Within HISS, H interstitial in amorphous InGaZnO$_4$ (168-atom sample no. 6, Fermi level at the conduction band minimum, against ½H2) (remark: a learned potential made the glass; not checked against measurements) is found to have a formation energy of the energetically most favourable site, charge +1 of -0.70 eV, a most-stable-site formation energy (charge -1, only hydridic H counted at -1) of 0.52 eV and a minimum formation energy across sites in the -1 charge state (O–H configuration with two electrons trapped nearby) of 0.17 eV.

H interstitial in amorphous In$_2$O$_3$ (180-atom sample no. 5, Fermi level at the conduction band minimum, against ½H2) was studied in HSE06 (remark: a learned potential made the glass; not checked against measurements), where its formation energy of the energetically most favourable site, charge +1 equals -1.70 eV, its most-stable-site formation energy (charge -1, only hydridic H counted at -1) equals 1.07 eV and its minimum formation energy across sites in the -1 charge state (O–H configuration with two electrons trapped nearby) equals 0.30 eV.

H_i in a-In-Ga-Zn-O (In:Ga:Zn = 1:1:4) (156-atom sample no. 4, Fermi level at the conduction band minimum, against ½H2) was studied in HSE06 (remark: a learned potential made the glass; not checked against measurements; includes a lasting rearrangement of the glass), where its minimum formation energy across sites in the -1 charge state (O–H configuration with two electrons trapped nearby) equals -0.84 eV.

an O vacancy in amorphous In-Zn oxide (In:Zn = 1:5) (150-atom sample no. 5, Fermi level at the conduction band minimum, against ½O2) was studied in HISS (remark: a learned potential made the glass; not checked against measurements), where its formation energy of the energetically most favourable site, charge +2 equals 3.12 eV and its formation energy of the energetically most favourable site, charge 0 equals 2.66 eV.

H_i in a-In-Ga-Zn-O (In:Ga:Zn = 1:4:1) (174-atom sample no. 7, Fermi level at the conduction band minimum, against ½H2) was studied in r2SCAN (remark: a learned potential made the glass; not checked against measurements), where its formation energy of the energetically most favourable site, charge +1 equals -0.81 eV and its most-stable-site formation energy (charge -1, only hydridic H counted at -1) equals 0.36 eV.

H_i in a-In-Ga-Zn-O (In:Ga:Zn = 2:1:2) (161-atom sample no. 2, Fermi level at the conduction band minimum, against ½H2) was studied in HISS (remark: a learned potential made the glass; not checked against measurements), where its formation energy of the energetically most favourable site, charge +1 equals -1.22 eV and its most-stable-site formation energy (charge -1, only hydridic H counted at -1) equals 0.31 eV.

O-vacancy defect in amorphous Ga$_2$O$_3$ (180-atom sample no. 4, Fermi level at the conduction band minimum, against ½O2) was studied in HISS (remark: a learned potential made the glass; not checked against measurements), where its formation energy of the energetically most favourable site, charge 0 equals 3.24 eV.

interstitial H in amorphous In-Ga-Zn oxide (In:Ga:Zn = 1:2:1) (171-atom sample no. 5, Fermi level at the conduction band minimum, against ½H2) was studied in HISS (remark: a learned potential made the glass; not checked against measurements; includes a lasting rearrangement of the glass), where its minimum formation energy across sites in the -1 charge state (O–H configuration with two electrons trapped nearby) equals -0.87 eV.

Within r2SCAN, interstitial H in non-crystalline In-Zn oxide of metal ratio In:Zn = 5:1 (174-atom sample no. 1, Fermi level at the conduction band minimum, against ½H2) (remark: a learned potential made the glass; not checked against measurements) is found to have a formation energy of the energetically most favourable site, charge +1 of -1.68 eV and a most-stable-site formation energy (charge -1, only hydridic H counted at -1) of 1.03 eV.

interstitial H in non-crystalline In-Zn oxide of metal ratio In:Zn = 1:3 (153-atom sample no. 6, Fermi level at the conduction band minimum, against ½H2) was studied in HISS (remark: a learned potential made the glass; not checked against measurements), where its formation energy of the energetically most favourable site, charge +1 equals -0.96 eV and its most-stable-site formation energy (charge -1, only hydridic H counted at -1) equals 0.74 eV.

H_i in a-In-Ga-Zn-O (In:Ga:Zn = 3:1:1) (168-atom sample no. 3, Fermi level at the conduction band minimum, against ½H2) was studied in r2SCAN (remark: a learned potential made the glass; not checked against measurements; the trap may ionise in a larger cell; includes a lasting rearrangement of the glass), where its minimum formation energy across sites in the -1 charge state (O–H configuration with two electrons trapped nearby) equals 0.25 eV.

Within DD-PBE0, oxygen vacancy in amorphous In–Ga–O (In:Ga = 1:1) (180-atom sample no. 3, Fermi level at the conduction band minimum, against ½O2) (remark: a learned potential made the glass; not checked against measurements) is found to have a formation energy of the energetically most favourable site, charge 0 of 2.54 eV.

Within HISS, oxygen vacancy in amorphous Ga–Zn–O (Ga:Zn = 5:1) (mean over samples, Fermi level at the conduction band minimum, against ½O2) (remark: a learned potential made the glass; not checked against measurements) is found to have a formation energy of the energetically most favourable site, charge +2 of 4.41 eV and a formation energy of the energetically most favourable site, charge 0 of 3.07 eV.

oxygen vacancy in amorphous In–Ga–O (In:Ga = 1:5) (180-atom sample no. 4, Fermi level at the conduction band minimum, against ½O2) was studied in HSE06 (remark: a learned potential made the glass; not checked against measurements), where its formation energy of the energetically most favourable site, charge 0 equals 2.63 eV.

Within HISS, H_i in a-In-Ga-Zn-O (In:Ga:Zn = 1:1:2) (162-atom sample no. 1, Fermi level at the conduction band minimum, against ½H2) (remark: a learned potential made the glass; not checked against measurements; includes a lasting rearrangement of the glass) is found to have a minimum formation energy across sites in the -1 charge state (O–H configuration with two electrons trapped nearby) of -0.12 eV.

Within HSE06 (relaxed in HSE06), interstitial H in non-crystalline In-Ga oxide of metal ratio In:Ga = 1:2 (180-atom sample no. 4, Fermi level at the conduction band minimum, against ½H2) (remark: a learned potential made the glass; not checked against measurements) is found to have a formation energy of the energetically most favourable site, charge +1 of -1.03 eV and a most-stable-site formation energy (charge -1, only hydridic H counted at -1) of 0.52 eV.